[r²SCAN+rVV10] RbCuHfTe3 in P21/m: E_form = -0.91 eV/atom
[DFT-r2SCAN] TlIF6 in R-3m: electric field gradient V_zz at Tl = 4.68 ×10²¹ V/m², η_Q(Tl) = 0.00, electric field gradient V_zz at I = -0.32 ×10²¹ V/m², η_Q(I) = 0.00, magnitude of e²qQ/h at the I site = 5.29 MHz, highest-frequency I NQR line = 1.59 MHz
[DFT-r2SCAN] tetragonal yttrium fluorosulfide: bulk elastic modulus = 114 GPa
[DFT-r2SCAN] Y3InN in Pm-3m: theoretical E_gap = 0.00 eV
[DFT-r2SCAN] CsNaV2O6 in C2/c: distance to the convex hull = 56 meV/atom, cohesive energy per atom = 5.29 eV/atom, ρ_calc = 3.15 g/cc
[r²SCAN shifted to the HSE06 gap + spin-orbit coupling] Ag6AtCl5 in C2/m: theoretical optical absorption onset relative to E_g = 0.64 eV, photon energy at which the direct absorption coefficient reaches 10 μm⁻¹ = 3.87 eV, optical absorption coefficient for vertical transitions at a wavelength of 589 nm = 0.82 per μm, limiting efficiency of a 0.5-micrometre-thick solar cell based on the direct absorption spectrum = 14.5 %
[DFT-r2SCAN] Ce3AsS5Cl2 in Cc: theoretical E_gap = 0.80 eV
[DFT-r2SCAN] La2Ga4Al3 in Cmce (remark: metallic, and in good metals electrons carry most of the heat): bulk/shear modulus ratio = 1.47, speed of sound (longitudinal) = 4.97 km s⁻¹, shear wave velocity = 2.97 km s⁻¹, average sound velocity = 3.28 km s⁻¹, T_Debye = 356 K, κ_L,min = 0.80 W/m-K
[r²SCAN+rVV10] Ge4Te9 in Pca21: 44 component of the elastic stiffness tensor in Voigt notation = 6.1 GPa, 55 component of the elastic stiffness tensor in Voigt notation = 5.8 GPa, 66 component of the elastic stiffness tensor in Voigt notation = 12.0 GPa
[r²SCAN+rVV10 shifted to the HSE06 gap] Gd2PbAt2 in P-3m1: RI (long-wavelength limit) = 3.59, high-frequency relative permittivity = 12.9, RI at 589 nm = 2.38, Δn(λ → ∞) = 0.827, double refraction for 589 nm light = 1.400, photon energy at which the direct absorption coefficient reaches 1 μm⁻¹ = 0.83 eV
[DFT-HSE06] KH3As4O12 in P1: theoretical smallest valence-to-conduction band separation at the same k-point = 5.20 eV, theoretical E_g^SOC = 5.17 eV
[r²SCAN+rVV10 shifted to the HSE06 gap] CsCuS in Cmcm: refractive index along the a axis at 589 nm = 1.88, refractive index for 589 nm light polarised parallel to the b-axis = 2.09, index of refraction along c at a wavelength of 589 nm = 2.46
[DFT-r2SCAN] YNiRh2 in R-3m: ⟨V_Bader⟩(Y) = 14.5 Å^3, ⟨V_Bader⟩(Ni) = 13.2 Å^3, ⟨V_Bader⟩(Rh) = 18.4 Å^3
[r²SCAN+rVV10] K2MnPu2Se6 in C2/m: J_s = 0.46 T
[DFT-r2SCAN] TiGeSi in C2/c: volume-normalized absorption cross section of a small nanosphere in water (400–700 nm) = 10 μm²/μm³, volume-normalized absorption cross section of a small nanosphere in water (700–1350 nm) = 5.3 μm²/μm³
[DFT-r2SCAN] CuCoTe4 in C2/m: Fermi-level DOS including spin-orbit effects = 0.40 per eV per atom